| Crystal | Space group | Theory | Result |
|---|---|---|---|
| triclinic C$_{10}$H$_{26}$Co$_{3}$N$_{4}$O$_{20}$P$_{4}$ | P$\bar{1}$ | HSE | maximum absolute local magnetic moment on Co (atomic-sphere integration) 2.64 μ_B |
| tetragonal rubidium potassium osmium oxide (Rb$_{2}$KOsO$_{4}$) | I4/mmm | HSE | maximum absolute local magnetic moment on Os (atomic-sphere integration) 0.34 μ_B; maximum absolute local magnetic moment on O (atomic-sphere integration) 0.22 μ_B |
| trigonal potassium nickel iridium bromide (KNiIrBr$_{6}$) | P312 | HSE | maximum absolute local magnetic moment on Ni (atomic-sphere integration) 1.65 μ_B |
| orthorhombic cesium cobalt oxide (Cs$_{3}$CoO$_{3}$) | Cmcm | HSE | maximum absolute local magnetic moment on Co (atomic-sphere integration) 2.72 μ_B; maximum absolute local magnetic moment on O (atomic-sphere integration) 0.34 μ_B |
| Na2(HF2)F2 | P2/m | HSE | maximum absolute local magnetic moment on F (atomic-sphere integration) 0.48 μ_B |
| perovskite RbMnF$_{3}$ | - | HSE | maximum absolute local magnetic moment on Mn (atomic-sphere integration) 4.27 μ_B |
| rhombohedral bismuth iron scandium oxide (BiFe$_{2}$ScO$_{6}$) | R3 | HSE | maximum absolute local magnetic moment on Fe (atomic-sphere integration) 3.98 μ_B |
| rhombohedral rubidium cerium indium chloride (RbCeIn$_{2}$Cl$_{6}$) | R3 | HSE | maximum absolute local magnetic moment on Ce (atomic-sphere integration) 0.98 μ_B |
| monoclinic MnSbPoO$_{6}$ | Cc | HSE | maximum absolute local magnetic moment on Mn (atomic-sphere integration) 3.33 μ_B |
| MnGa2Cl8 | C2/m | HSE | maximum absolute local magnetic moment on Mn (atomic-sphere integration) 4.51 μ_B |
| triclinic strontium bismuth titanium oxide (SrBi$_{7}$Ti$_{6}$O$_{24}$) | P1 | HSE | maximum absolute local magnetic moment on O (atomic-sphere integration) 0.24 μ_B |
| triclinic silver rhenium oxide (AgRe$_{2}$O$_{8}$) | P$\bar{1}$ | HSE | maximum absolute local magnetic moment on Ag (atomic-sphere integration) 0.56 μ_B |
| orthorhombic Ni$_{5}$HfO$_{4}$(BO$_{3}$)$_{2}$ | Pnma | HSE | maximum absolute local magnetic moment on Ni (atomic-sphere integration) 1.71 μ_B; maximum absolute local magnetic moment on O (atomic-sphere integration) 0.11 μ_B |
| CsAgScCl6 | C2 | HSE | maximum absolute local magnetic moment on Ag (atomic-sphere integration) 0.43 μ_B; maximum absolute local magnetic moment on Cl (atomic-sphere integration) 0.14 μ_B |
| trigonal strontium iron platinum oxide (Sr$_{3}$Fe$_{2}$PtO$_{9}$) | P$\bar{3}$m1 | HSE | maximum absolute local magnetic moment on Fe (atomic-sphere integration) 3.69 μ_B; maximum absolute local magnetic moment on Pt (atomic-sphere integration) 0.37 μ_B; maximum absolute local magnetic moment on O (atomic-sphere integration) 0.15 μ_B |
| monoclinic silver bismuth fluoride (Ag$_{5}$Bi$_{2}$F$_{12}$) | C2/m | HSE | maximum absolute local magnetic moment on Ag (atomic-sphere integration) 0.49 μ_B; maximum absolute local magnetic moment on F (atomic-sphere integration) 0.11 μ_B |